Calculated properties

Within r2SCAN+rVV10, Cu/Ta(100) (single adatom) is found to have a nearest Ta neighbor distance at the minimum-energy binding site of 2.69 Å, an adatom z coordinate at its ground-state site, with the clean surface's topmost atom at z = 0 of 1.38 Å, a Bader charge at the preferred adsorption site of -0.70 e and a magnitude of the adatom's Hirshfeld magnetic moment (spin only) at the lowest-energy site of 0.00 μB.

Within r²SCAN, an O atom (neighbours In at 2.07 Å (which has 5 O), In at 2.19 Å (5 O), In at 2.29 Å (5 O), In at 2.43 Å (6 O); 3.05 Å from the defect) at an O vacancy holding one H (charge -1; as H on metal; the missing O was bonded to 4 In; nearest metals In at 1.7 Å, In at 1.9 Å, In at 2.2 Å, In at 3.1 Å and In at 3.7 Å) in amorphous In-Ga-Zn oxide (In:Ga:Zn = 10:1:1) (remark: not checked against measurements; a learned potential made the glass; it may ionize in a larger cell; metals trap two of the electrons, and in HSE06 such forms are almost never as stable as charge +1; without the cell's charged background, about 0.2 eV higher per unit of positive charge; with the core hole its sign may differ) is found to have an O 1s XPS binding energy shift (initial-state approximation) referenced to the mean of all O sites in the defect-free film of 0.31 eV and a defect-induced initial-state shift in the O 1s binding energy of the same atom of -0.42 eV.

Within LAK on r2SCAN geometries, an In atom (with a share of the trapped electrons; neighbours O at 2.12, 2.18, 2.26 and 2.31 Å; nearest metal In at 2.84 Å; 2.08 Å from the defect) at an O vacancy (charge 0; the missing O was bonded to 2 In, 1 Ga and 1 Zn; nearest metals In at 2.0 Å, In at 2.1 Å, Ga at 2.4 Å, Zn at 2.4 Å and In at 3.2 Å) in amorphous InGaZnO4 (a-InGaZnO4) (remark: such values missed their lab check, which had only other elements; a learned potential made the glass) is found to have a ¹¹⁵In nuclear quadrupole coupling constant (C_Q) of -313 MHz and a quadrupolar asymmetry parameter ηQ of 0.77.

Within r2SCAN+rVV10, the etch step (*N)2SiF2 + HF(g) → (*N)SiF3 + *NH (HF breaking the Si-N back bond; once the site has reacted with 1 HF) on amorphous Si3N4 with 4.3 NH2 and 4.3 NH per nm² (at the Si that starts bonded to F at 1.59, F at 1.61, N at 1.73 and N at 1.75 Å, whose 1.73 Å bond breaks, 1.16 nm² cell) (remark: its edge-sharing tetrahedra may be unusually reactive; one patch of a glass that a learned potential made; one site of one small amorphous model; the surface is metastable, as it has a lower form) is found to have a length of the newly formed Si–F bond in the product of 1.59 Å and a length of the newly formed N–H bond in the product of 1.02 Å.

a free pair of neutral neon and krypton atoms (ΔE = E_pair − ΣE_atom, lowest electronic state identified) was studied in scalar-relativistic CCSD(T) (remark: the same calculation in r2SCAN missed its lab check on noble gases' repulsion below 80 eV), where its E_int at R = 0.15 Å equals 11869.1 eV, its E_int at R = 0.2 Å equals 6945.0 eV, its E_int at R = 0.25 Å equals 4405.5 eV, its E_int at R = 0.3 Å equals 2895.7 eV, its E_int at R = 0.35 Å equals 1971.2 eV and its E_int at R = 0.4 Å equals 1388.1 eV.

The Mo impurity on the (111) surface of copper (space group Fm-3m) (unreconstructed vicinal (557), A-type steps, 12.4 Å terraces, Mo substituting for a step-edge Cu atom, one per 7.6 Å of step length) was studied in GGA-PBEsol, where its Δz above the unrelaxed step-edge atoms equals -0.03 Å, its lateral distance from the unrelaxed step edge (positive towards the lower terrace) equals 0.04 Å and its shortest Mo-Cu interatomic distance equals 2.53 Å.

Within transition-state theory on PBE0-D3(BJ), the gas-phase reaction ZnMe(NEtMe) → ZnMe(NHMe) + C2H4 (remark: not checked against measurements) is found to have a log10 of the first-order rate coefficient at the high-pressure limit, in s⁻¹, at 200 °C of -15.3, a log10 of the first-order rate coefficient at the high-pressure limit, in s⁻¹, at 300 °C of -10.2 and a log10 of the first-order rate coefficient at the high-pressure limit, in s⁻¹, at 400 °C of -6.7.

Within GGA-PBEsol, a cluster of 5 Mo atoms on the bare RuO2(110) surface (lowest-energy structure lying parallel to the surface) (remark: the slab's magnetism may be an artefact) is found to have a minimum Mo-Mo interatomic distance in the cluster of 2.29 Å, a d_min to surface O of 1.86 Å, a total Bader charge of the cluster of 5.27 e, a Hirshfeld-partitioned net spin moment on the supported cluster of 0.0 μB and an E_adh (vs. isolated cluster at its as-adsorbed geometry, positive if bound) of 21.52 eV.